{"formula": "a-SiO2 with 4.1 surface OH sites per nm²", "case": "band of the antisymmetric C-H stretch of CH2 bonded to C and Si (mixed with the antisymmetric C-H stretch of CH2 bonded to two C; one mode per cell) at the reacting site after the step O-H* + O-Si(nPr)Cl2* → (O)2Si(nPr)Cl* + HCl (earlier: Si(nPr)Cl3 binds at O-H and loses Cl as HCl), 1.5 nm² surface cell", "xc": "r²SCAN+rVV10", "remark": "not checked against measurements; one small patch, and a learned potential made the glass; the product may have lower forms", "infrared intensity (per cell, field normal to the surface) [km/mol]": 0.0}